DFT results

We ran HSE06 on BaBe2(AsO4)2 (P-3m1, #164) and found that its calculated least direct gap is 5.96 eV and its calculated band gap with spin-orbit coupling is 5.96 eV. We ran r2SCAN+rVV10 on C9H11N3S2 (P-1, #2) and found that its calculated least direct gap is 2.39 eV.